Relaxed structures from a DFT study of the aqueous equilibrium [Mn(H2O)6]³⁺ + H3SiO4⁻ ⇌ [Mn(H3SiO4)(H2O)5]²⁺ + H2O; ligand, in any protonation state: silicate

They can include metastable forms and fragments. Learned potentials proposed many of the starting structures.

A dissolved species (13 H, 1 Mn, 9 O and 1 Si atoms, charge +2, quintet), relaxed in B3LYP-D4 in a continuum of water:
24
pbc="F F F"
Mn -0.453 0.494 0.595
O -0.264 -1.157 -0.085
Si 0.619 -1.756 -1.308
O 2.18 -1.433 -0.905
O 0.128 -0.928 -2.638
O 0.35 -3.335 -1.577
O -0.599 2.332 1.335
O -0.677 1.299 -1.3
O -0.435 -0.277 2.522
O 1.672 0.809 0.616
O -2.62 0.371 0.664
H -0.426 0.675 -2.024
H -0.048 -1.165 2.605
H -3.023 0.377 1.548
H 0.088 2.616 1.966
H 0.528 -1.067 -3.51
H 1.982 1.657 0.256
H 0.723 -4.003 -0.98
H 2.913 -1.64 -1.505
H -0.199 2.131 -1.461
H -1.459 2.583 1.72
H -3.101 1.039 0.147
H -0.02 0.271 3.211
H 2.14 0.106 0.108

A dissolved species (13 H, 1 Mn, 9 O and 1 Si atoms, charge +2, quintet), relaxed in B3LYP-D4 in a continuum of water:
24
pbc="F F F"
Mn 0.436 1.116 -0.139
O -1.318 -0.216 -0.596
Si -1.562 -1.76 -0.053
O -0.216 -2.483 -0.636
O -1.556 -1.607 1.571
O -2.959 -2.42 -0.517
O 2.274 2.107 0.378
O -0.591 2.543 0.169
O 0.475 1.671 -2.126
O 0.247 0.457 1.814
O 1.571 -0.452 -0.669
H -2.086 0.351 -0.778
H 0.028 -3.389 -0.384
H -1.679 -2.36 2.17
H -3.102 -2.722 -1.428
H 2.17 2.91 0.917
H 2.97 1.583 0.81
H -0.841 2.632 1.105
H 0.288 2.606 -2.319
H 1.274 1.436 -2.63
H 1.081 0.195 2.239
H -0.39 -0.283 1.967
H 2.385 -0.591 -0.153
H 1.1 -1.325 -0.713

A dissolved species (13 H, 1 Mn, 9 O and 1 Si atoms, charge +2, quintet), relaxed in B3LYP-D4 in a continuum of water:
24
pbc="F F F"
Mn 0.457 0.596 0.488
O 0.451 -1.091 -0.13
Si -0.601 -1.933 -1.032
O -0.754 -1.106 -2.439
O -1.992 -1.924 -0.15
O -0.082 -3.431 -1.385
O 0.521 2.483 1.117
O -0.171 1.411 -1.422
O 1.08 0.016 2.492
O 2.464 0.767 0.017
O -1.49 0.425 1.105
H -0.397 0.689 -2.052
H 1.907 0.408 2.819
H -2.07 1.183 0.912
H -0.095 3.11 0.693
H -2.819 -2.296 -0.494
H 2.792 1.658 -0.196
H -0.025 -4.106 -0.69
H -1.374 -1.386 -3.13
H 0.494 1.962 -1.868
H 0.447 2.62 2.079
H -1.944 -0.386 0.763
H 0.425 0.154 3.197
H 2.776 0.178 -0.692

A dissolved species (13 H, 1 Mn, 9 O and 1 Si atoms, charge +2, quintet), relaxed in B3LYP-D4 in a continuum of water:
24
pbc="F F F"
Mn -0.465 0.487 0.594
O -0.339 -1.136 -0.166
Si 0.556 -1.721 -1.386
O 2.112 -1.455 -0.915
O 0.146 -0.842 -2.708
O 0.252 -3.283 -1.71
O -0.684 2.291 1.399
O -0.537 1.464 -1.333
O -0.435 -0.288 2.631
O 1.582 0.648 0.712
O -2.527 0.315 0.606
H -0.323 0.841 -2.064
H 0.378 -0.114 3.134
H -2.871 -0.595 0.569
H -0.511 3.062 0.828
H 0.574 -0.981 -3.566
H 1.956 1.517 0.488
H 0.562 -3.976 -1.106
H 2.862 -1.64 -1.502
H 0.055 2.227 -1.445
H -0.228 2.455 2.244
H -3.002 0.764 1.327
H -1.167 -0.017 3.21
H 2.053 -0.025 0.159

A dissolved species (13 H, 1 Mn, 9 O and 1 Si atoms, charge +2, quintet), relaxed in B3LYP-D4 in a continuum of water:
24
pbc="F F F"
Mn 0.704 -0.131 0.545
O -0.013 -0.568 -1.042
Si -1.449 -0.258 -1.732
O -1.547 1.381 -1.806
O -2.555 -0.909 -0.708
O -1.63 -0.968 -3.182
O 0.018 1.918 0.41
O 1.54 0.411 2.266
O 2.506 0.296 -0.384
O -1.016 -0.693 1.523
O 1.485 -2.126 0.905
H -2.331 1.824 -2.167
H -3.51 -0.819 -0.852
H -1.188 -0.599 -3.963
H -0.556 2.043 -0.381
H 0.726 2.58 0.338
H 1.12 1.147 2.748
H 1.707 -0.296 2.915
H 3.09 0.936 0.06
H 2.443 0.573 -1.314
H -1.315 -0.107 2.239
H -1.786 -0.835 0.918
H 1.107 -2.6 1.665
H 2.45 -2.199 1

A dissolved species (13 H, 1 Mn, 9 O and 1 Si atoms, charge +2, quintet), relaxed in B3LYP-D4 in a continuum of water:
24
pbc="F F F"
Mn -0.712 -0.298 -0.497
O 1.364 0.526 -0.283
Si 2.139 0.522 1.187
O 2.236 -0.983 1.789
O 1.122 1.504 2.02
O 3.669 1.044 1.097
O -0.415 -1.427 0.867
O 0.019 -1.705 -1.808
O -0.907 0.908 -2.09
O -2.786 -0.843 -0.655
O -1.232 1.281 0.704
H -1.046 -1.318 1.601
H -3.241 -0.64 -1.489
H -0.506 1.509 1.34
H -1.266 1.796 -1.913
H -0.284 -1.674 -2.733
H 1.18 1.575 2.986
H 3.864 1.974 0.907
H 1.404 -1.485 1.668
H -1.381 0.563 -2.868
H -0.059 -2.631 -1.52
H 1.884 0.417 -1.097
H -2.04 1.151 1.23
H -3.008 -1.766 -0.443

A dissolved species (13 H, 1 Mn, 9 O and 1 Si atoms, charge +2, quintet), relaxed in B3LYP-D4 in a continuum of water:
24
pbc="F F F"
Mn 0.361 -0.238 0.785
O -0.691 0.968 -0.03
Si -1.312 1.061 -1.526
O -0.014 1.075 -2.533
O -2.22 -0.297 -1.694
O -2.289 2.343 -1.731
O 1.49 1.296 1.607
O 1.591 -1.529 1.666
O -0.791 -0.218 2.628
O -0.828 -1.775 0.114
O 1.664 -0.422 -0.932
H -1.238 -1.046 2.871
H 1.497 2.126 1.1
H 1.237 -2.012 2.435
H 1.327 0.111 -1.688
H -2.631 -0.541 -2.538
H -0.366 -2.574 -0.194
H -0.119 1.098 -3.497
H -1.915 3.236 -1.802
H 2.417 1.095 1.825
H -1.454 -1.505 -0.603
H 2.581 -0.139 -0.784
H -0.32 0.075 3.426
H 2.023 -2.187 1.092

A dissolved species (13 H, 1 Mn, 9 O and 1 Si atoms, charge +2, quintet), relaxed in B3LYP-D4 in a continuum of water:
24
pbc="F F F"
Mn 0.712 -0.11 0.536
O 0.027 -0.51 -1.077
Si -1.432 -0.279 -1.748
O -2.478 -1.072 -0.76
O -1.562 -0.921 -3.235
O -1.662 1.348 -1.728
O -0.197 1.864 0.562
O 1.504 0.394 2.288
O 2.431 0.602 -0.364
O -0.919 -0.933 1.462
O 1.736 -2.024 0.739
H -3.439 -1.017 -0.878
H -1.141 -0.485 -3.992
H -2.472 1.751 -2.078
H -0.757 2.002 -0.235
H 0.429 2.606 0.586
H 1.774 -0.333 2.878
H 1.005 1.031 2.832
H 2.919 1.299 0.108
H 2.323 0.91 -1.281
H -1.251 -0.465 2.247
H -1.689 -1.074 0.855
H 1.434 -2.598 1.462
H 2.704 -1.984 0.819

A dissolved species with 12 outer waters (37 H, 1 Mn, 21 O and 1 Si atoms, charge +2, quintet), relaxed in B3LYP-D4 in a continuum of water:
60
pbc="F F F"
Mn 0.475 0.016 0.303
O 0.333 -1.64 -0.424
Si 0.79 -2.266 -1.85
O 2.4 -1.998 -2.018
O 0.066 -1.483 -3.104
O 0.437 -3.859 -1.84
O 0.647 1.819 1.019
O 0.021 0.97 -1.709
O 0.93 -0.853 2.336
O 2.438 0.015 -0.1
O -1.455 -0.008 0.712
H 0.13 0.34 -2.451
H 1.869 -0.774 2.567
H -1.992 -0.82 0.483
H 0.021 2.537 0.713
H -0.93 -1.453 -3.067
H 2.827 0.903 -0.393
H -0.167 -4.15 -1.108
H 2.776 -1.753 -2.906
H 0.509 1.801 -1.929
H 0.942 2.004 1.967
H -1.868 0.498 1.46
H 0.431 -0.431 3.087
H 2.663 -0.654 -0.792
O -2.542 1.998 -1.427
H -1.691 1.532 -1.598
H -2.987 1.435 -0.776
O 3.418 2.3 -0.889
H 3.785 2.814 -0.153
H 2.643 2.819 -1.213
O -1.216 -4.32 0.258
H -0.679 -4.098 1.067
H -1.623 -5.182 0.432
O -2.508 1.388 2.737
H -2.471 2.346 2.58
H -3.435 1.197 2.954
O -2.798 -2.136 -0.103
H -3.686 -2.297 0.25
H -2.285 -2.974 0.044
O 1.132 3.443 -1.86
H 0.439 3.773 -1.243
H 1.104 4.018 -2.64
O 1.424 2.266 3.469
H 0.784 1.7 3.96
H 1.253 3.173 3.765
O -0.434 0.437 4.265
H -1.268 0.764 3.854
H -0.674 0.041 5.116
O -0.911 3.686 -0.018
H -1.649 3.204 -0.471
H -1.311 4.405 0.494
O -2.595 -1.289 -2.737
H -2.722 -1.6 -1.809
H -2.776 -0.336 -2.7
O 0.242 -3.576 2.407
H 1.083 -4.056 2.461
H 0.496 -2.626 2.35
O 3.428 -1.35 -4.406
H 4.012 -0.577 -4.352
H 2.726 -1.083 -5.021
